Simulation summary

formula & space group & theory & remark & result \\
\hline
C12H17NO4 & P-1 & r2SCAN+rVV10 & - & heat of formation -0.23 eV atom⁻¹ \\
AuPSe & Pca21 & r2SCAN+rVV10 shifted to the HSE06 gap & - & computed optical absorption onset relative to E_g 0.44 eV; photon energy hν at the 10 per micron onset of direct absorption 1.61 eV; direct-transition absorption coefficient α(589 nm) 51 per μm; ideal solar cell efficiency for a 0.5 μm thick absorber with direct absorption only 16.5 % \\
C10H10Br2Cl4N2O2U & C2/m & r2SCAN+rVV10 shifted to the HSE06 gap & - & photon energy hν at the 1 per micron onset of direct absorption 4.61 eV; computed optical absorption onset relative to E_g 0.33 eV; photon energy hν at the 10 per micron onset of direct absorption 4.66 eV; direct-transition absorption coefficient α(589 nm) 0.00 per μm; ideal solar cell efficiency for a 0.5 μm thick absorber with direct absorption only 0.0 % \\
Ca2CrSbO6 & P21/c & GW (G₀W₀@r2SCAN) & - & computed band gap E_g 3.25 eV \\
Ti6CoAs2 & P-62m & r²SCAN & metallic, and in good metals electrons carry most of the heat & B/G ratio 1.70; compressional wave velocity 6.64 km/s; S-wave velocity V_S 3.82 km/s; average acoustic velocity 4.24 km/s; θ_D 506 K; minimum lattice thermal conductivity κ_min 1.3 W/m·K \\
Ir2MgSi & Cmcm & r²SCAN & - & heat of formation -0.60 eV atom⁻¹ \\
Y2Mg3Co2 & Cmmm & r²SCAN & - & magnetic moment 0.00 Bohr magnetons per atom \\
Au8Pt2Mg & C2/m & r²SCAN & - & density of electronic states at ε_F 0.34 per eV per atom \\